Task: estimate the Tersoff (force field) result for zinc blende Si₀.₅Ge₀.₅.
Answer: mixing energy relative to Ge and Si in the Fd-3m structure 8.959 meV atom⁻¹